First-principles data

Within DD-RSH-CAM, interstitial Li in B4C (Cm) is found to have a nearest-neighbour distance d_NN of Li (neighbour: C), charge +1 of 1.96 Å.